DFT results

Q: What does r2SCAN+U give for Ti3OsReO10 in P-42_1m?
A: The energy of formation is -2.5 eV per atom.

Q: What does r2SCAN give for Fe4Ir3Ga in R-3m?
A: The energy of formation is -0.2 eV per atom.

Task: estimate the r2SCAN result for InVO4 in P2_1/c.
Answer: electronic permittivity by r2SCAN 5.78

Q: What does r2SCAN+U give for NiO2 in Pa-3?
A: The volume is 9 Å³ per atom.